Calculated properties

Ge1 Te4 Tl2 Zn1 (I-42m) by r2SCAN with spin-orbit coupling -> inversion energy by r2SCAN (negative if inverted) 1.05 eV
Ag1 Cu1 Hg1 Se4 Si1 (I-4) by r2SCAN with spin-orbit coupling -> inversion energy by r2SCAN (negative if inverted) 0.19 eV
Ag1 Al1 Hg2 Te4 (I-42m) by r2SCAN with spin-orbit coupling -> inversion energy by r2SCAN (negative if inverted) 0.35 eV
As2 Sn2 Te5 (P-3m1) by r2SCAN with spin-orbit coupling -> inversion energy by r2SCAN (negative if inverted) -0.06 eV
AgCuZnSiTe4 (I-4) by r2SCAN with spin-orbit coupling -> inversion energy by r2SCAN (negative if inverted) 0.43 eV
Bi2 Se4 Sn1 (R-3m) by r2SCAN with spin-orbit coupling -> inversion energy by r2SCAN (negative if inverted) -0.10 eV
tetradymite-type Sb2Te2Se (R-3m) by r2SCAN with spin-orbit coupling -> inversion energy by r2SCAN (negative if inverted) -0.14 eV